DFT results

According to HSE06 on r2SCAN geometries, an O atom (neighbours Ga at 1.88 Å (which has 4 O), Ga at 1.95 Å (5 O), Ga at 1.95 Å (4 O); 3.85 Å from the defect) at an O vacancy (charge 0; the missing O was bonded to 2 Ga and 1 Zn; nearest metals Ga at 1.5 Å, Ga at 1.6 Å, Zn at 2.7 Å, Ga at 3.0 Å and Ga at 3.5 Å) in amorphous multicomponent oxide with In, Ga and Zn cations in a mole ratio of 1:4:1 (remark: such values missed their lab check; a learned potential made the glass) has a quadrupole coupling C_Q of ¹⁷O of 5.78 MHz and a field-gradient asymmetry η of 0.38.
At the LAK on r2SCAN geometries level, an O atom (bonded to 1 In and 2 Ga; 3.24 Å from the defect) at an O vacancy (charge +2; the missing O was bonded to 3 Ga; nearest metals Ga at 1.9 Å, Ga at 2.2 Å, Ga at 2.8 Å, Ga at 3.0 Å and Ga at 3.3 Å) in amorphous In-Ga oxide (In:Ga = 1:5) (remark: such values missed their lab check; a learned potential made the glass; includes a lasting rearrangement of the glass) shows a quadrupole coupling C_Q of ¹⁷O of 5.60 MHz.
According to LAK on r2SCAN geometries, an O atom (bonded to 1 In and 2 Zn; to 1 In and 3 Zn without the defect; 2.67 Å from the defect) at an O vacancy holding one H (charge +1; as H on metal; the missing O was bonded to 1 In and 3 Zn; nearest metals Zn at 1.8 Å, Zn at 1.8 Å, Zn at 2.0 Å, In at 2.4 Å and Ga at 3.6 Å) in amorphous multicomponent oxide with In, Ga and Zn cations in a mole ratio of 1:1:4 (remark: such values missed their lab check; a learned potential made the glass) has a quadrupole coupling C_Q of ¹⁷O of -4.86 MHz.
At the DFT (r2SCAN) level, an O atom (bonded to 1 In and 2 Ga; 2.82 Å from the defect) at interstitial H (charge -1; as H on metal; nearest metals Ga at 1.6 Å, In at 2.5 Å, Ga at 2.7 Å, Ga at 2.8 Å and In at 3.5 Å) in amorphous In-Ga oxide (In:Ga = 1:2) (remark: such values missed their lab check; a learned potential made the glass; usually not the lowest form at this charge; includes a lasting rearrangement of the glass) shows a quadrupole coupling C_Q of ¹⁷O of 5.11 MHz and a field-gradient asymmetry η of 0.56.